Simulation summary

tetragonal AlZr2 (No. 140), +4.5% uniaxial deformation along [100] | DFT-HSE06 | lowest optical phonon at the zone centre (negative if imaginary): 80.85 cm⁻¹